Calculated properties

crystal, system, method, remark, result
adsorbate-free Cu (111) facet, "O atom (bonded to C and Si, and to Cu of the surface) of intact adsorbed SiPh(OMe)3, adsorption density 0.67 nm⁻²", r²SCAN+rVV10, -, bond length d(O-C) 1.44 Å; bond length d(O-Si) 1.63 Å; adsorbate–surface O–Cu bond length 2.33 Å; z coordinate relative to the highest non-hydrogen atom of the slab without adsorbate 2.4 Å
clean anatase TiO2(101), "O atom (bonded to C, and to Ti of the surface) of intact adsorbed CF3COOH, adsorption density 0.86 nm⁻²", r²SCAN+rVV10, -, bond length d(O-C) 1.23 Å; adsorbate–surface O–Ti bond length 2.14 Å; z coordinate relative to the highest non-hydrogen atom of the slab without adsorbate 1.2 Å
AlN(0001) with its top Al layer fully capped by NH2 and NH3 in a 3:1 ratio, "O atom (in CO2; bonded to C, and to Al of the surface) of reacted CO2 (turned into CH2NO2 (with NH2 from the slab, on Al)), adsorption density 1.00 nm⁻²", r²SCAN+rVV10, the slab has an unscreened polarization field; other products may be lower, bond length d(O-C) 1.32 Å; adsorbate–surface O–Al bond length 1.77 Å; z coordinate relative to the highest non-hydrogen atom of the slab without adsorbate -0.1 Å